Calculated properties

r2SCAN+U+rVV10 run on monoclinic WTeBr9 in #11 finished: electric field gradient (EFG) V_zz at tungsten nuclei = 27.3 ×10²¹ V/m², asymmetry parameter η of the W EFG tensor = 0.10, electric field gradient (EFG) V_zz at tellurium nuclei = -11.9 ×10²¹ V/m², asymmetry parameter η of the Te EFG tensor = 0.02
r²SCAN run on Fe2RhPt in Cmmm finished: electric field gradient (EFG) V_zz at iron nuclei = -1.77 ×10²¹ V/m², asymmetry parameter η of the Fe EFG tensor = 0.69, electric field gradient (EFG) V_zz at rhodium nuclei = 3.32 ×10²¹ V/m², asymmetry parameter η of the Rh EFG tensor = 0.66
r²SCAN run on tetragonal Ti2RhZn in #123 finished: electric field gradient (EFG) V_zz at titanium nuclei = -2.60 ×10²¹ V/m², asymmetry parameter η of the Ti EFG tensor = 0.36, absolute value of eQV_zz/h at the titanium nucleus = 15.5 MHz, highest nuclear quadrupole resonance frequency of titanium = 3.29 MHz, electric field gradient (EFG) V_zz at rhodium nuclei = 5.28 ×10²¹ V/m², asymmetry parameter η of the Rh EFG tensor = 0.00
r²SCAN run on Nb4FeCo in I422 finished: electric field gradient (EFG) V_zz at cobalt nuclei = 1.41 ×10²¹ V/m², asymmetry parameter η of the Co EFG tensor = 0.00, absolute value of eQV_zz/h at the cobalt nucleus = 14.3 MHz, highest nuclear quadrupole resonance frequency of cobalt = 3.06 MHz
r²SCAN run on tetragonal Ca2Pt5P2 in #123 finished: electric field gradient (EFG) V_zz at phosphorus nuclei = 4.92 ×10²¹ V/m², asymmetry parameter η of the P EFG tensor = 0.00
r²SCAN run on orthorhombic MgRhSi2 in #63 finished: electric field gradient (EFG) V_zz at silicon nuclei = 3.29 ×10²¹ V/m², asymmetry parameter η of the Si EFG tensor = 0.33
r²SCAN run on orthorhombic LaMg5Ga2 in #71 finished: electric field gradient (EFG) V_zz at lanthanum nuclei = 11.5 ×10²¹ V/m², asymmetry parameter η of the La EFG tensor = 0.05, absolute value of eQV_zz/h at the lanthanum nucleus = 57.4 MHz, highest nuclear quadrupole resonance frequency of lanthanum = 12.3 MHz, electric field gradient (EFG) V_zz at gallium nuclei = -1.35 ×10²¹ V/m², asymmetry parameter η of the Ga EFG tensor = 0.16
r²SCAN run on C15 YbRh2 finished: electric field gradient (EFG) V_zz at rhodium nuclei = -3.06 ×10²¹ V/m², asymmetry parameter η of the Rh EFG tensor = 0.07
r²SCAN run on hexagonal Fe3GaSn2 in #191 finished: electric field gradient (EFG) V_zz at tin nuclei = -21.5 ×10²¹ V/m², asymmetry parameter η of the Sn EFG tensor = 0.00
r²SCAN run on hexagonal CaPtSb in #187 finished: electric field gradient (EFG) V_zz at calcium nuclei = -0.36 ×10²¹ V/m², asymmetry parameter η of the Ca EFG tensor = 0.00, absolute value of eQV_zz/h at the calcium nucleus = 0.356 MHz, highest nuclear quadrupole resonance frequency of calcium = 0.076 MHz, electric field gradient (EFG) V_zz at antimony nuclei = 3.92 ×10²¹ V/m², asymmetry parameter η of the Sb EFG tensor = 0.00
r²SCAN run on tetragonal Y5Mg4Ag in #123 finished: electric field gradient (EFG) V_zz at silver nuclei = -3.41 ×10²¹ V/m², asymmetry parameter η of the Ag EFG tensor = 0.00
r2SCAN+rVV10 run on Ba2Eu2BiSbO in I4mm finished: electric field gradient (EFG) V_zz at europium nuclei = -18.7 ×10²¹ V/m², asymmetry parameter η of the Eu EFG tensor = 0.08, absolute value of eQV_zz/h at the europium nucleus = 409 MHz, highest nuclear quadrupole resonance frequency of europium = 123 MHz, electric field gradient (EFG) V_zz at bismuth nuclei = -0.48 ×10²¹ V/m², asymmetry parameter η of the Bi EFG tensor = 0.00
r2SCAN+rVV10 run on monoclinic CuGaI2Br2 in #5 finished: electric field gradient (EFG) V_zz at copper nuclei = 0.75 ×10²¹ V/m², asymmetry parameter η of the Cu EFG tensor = 0.03, absolute value of eQV_zz/h at the copper nucleus = 4.00 MHz, highest nuclear quadrupole resonance frequency of copper = 2.00 MHz, electric field gradient (EFG) V_zz at gallium nuclei = -0.94 ×10²¹ V/m², asymmetry parameter η of the Ga EFG tensor = 0.07
r2SCAN+rVV10 run on monoclinic C2H2BF3IN in #14 finished: electric field gradient (EFG) V_zz at boron nuclei = 0.86 ×10²¹ V/m², asymmetry parameter η of the B EFG tensor = 0.14, absolute value of eQV_zz/h at the boron nucleus = 0.845 MHz, highest nuclear quadrupole resonance frequency of boron = 0.424 MHz, electric field gradient (EFG) V_zz at nitrogen nuclei = -2.43 ×10²¹ V/m², asymmetry parameter η of the N EFG tensor = 0.09
r²SCAN run on tetragonal SrZn2AlSn in #107 finished: electric field gradient (EFG) V_zz at strontium nuclei = 1.99 ×10²¹ V/m², asymmetry parameter η of the Sr EFG tensor = 0.00, absolute value of eQV_zz/h at the strontium nucleus = 14.7 MHz, highest nuclear quadrupole resonance frequency of strontium = 2.45 MHz, electric field gradient (EFG) V_zz at zinc nuclei = -3.33 ×10²¹ V/m², asymmetry parameter η of the Zn EFG tensor = 0.36
r²SCAN run on orthorhombic SrNiGa3 in #63 finished: electric field gradient (EFG) V_zz at strontium nuclei = 1.60 ×10²¹ V/m², asymmetry parameter η of the Sr EFG tensor = 0.81, absolute value of eQV_zz/h at the strontium nucleus = 11.8 MHz, highest nuclear quadrupole resonance frequency of strontium = 1.86 MHz, electric field gradient (EFG) V_zz at nickel nuclei = -1.81 ×10²¹ V/m², asymmetry parameter η of the Ni EFG tensor = 0.17